Compound	Symmetry	Functional	Compression modulus [GPa]	observed
monoclinic calcium pyroniobate	-	r2SCAN	124	-
rock-salt cobalt(II) oxide	-	r2SCAN	199	bulk modulus 185.1 GPa (rock salt, single crystal, from stiffness constants)
MnIr2	I4/mmm	r2SCAN	228	-
Cs2LiAlAs2	P-4m2	r2SCAN+rVV10	25	-
Na6Ba3Zr26N39	R3	r2SCAN	124	-
Ca8Sb5O2I	I422	r2SCAN	35	-
Zr15GeO32	P1	r2SCAN	200	-
antiperovskite La3AlN	Pm-3m	r2SCAN	69	-
NaCr4Ru(CO)20(C2HNF2)3(CN)F2	P1	r2SCAN+rVV10	12	-
MgHf(BO3)2	R-3	r2SCAN	152	-
Mn2As2O7	P21/c	r2SCAN	87	-
Zn15Hf16OsO48	P1	r2SCAN	185	-
MnNi12Ga2Sb	I4/mmm	r2SCAN	192	-
In2WO4	Fd-3m	r2SCAN	47	-
Pb6Sc7Hf8N12	P-31m	r2SCAN	84	-
Ti4RuO10	P42/mnm	r2SCAN	224	-
Si9O4N6	P21	r2SCAN	117	-
Ba5Sb2P	C2/c	r2SCAN+rVV10	27	-
Nb2GaC MAX phase	P63/mmc	r2SCAN	188	-
MgPtCd	F-43m	r2SCAN	86	-
La2Pt2In	P4/mbm	r2SCAN+rVV10	92	-
Na3Ti3Mo4Si4N16	Pm	r2SCAN	123	-
KSr2VO5	I4/mcm	r2SCAN	67	-
ordered Sn0.5Si0.5F3	R-3m	r2SCAN+rVV10	79	-
silver ditungstate (Ag2W2O7)	Fd-3m	r2SCAN	184	-
Co16Al15B	Fm-3m	r2SCAN	184	-
antiperovskite Sr3BiN	-	r2SCAN+rVV10	49	-
Mg2TaBO6	Pnma	r2SCAN	169	-
GdLu2H3O3	I-4m2	r2SCAN	139	-
RaHfN2	P4/nmm	r2SCAN+rVV10	108	-
Y4Al3Cr3F30	R-3	r2SCAN	18	-
NiAs-type nickel(II) telluride	-	r2SCAN	53	bulk modulus 103 GPa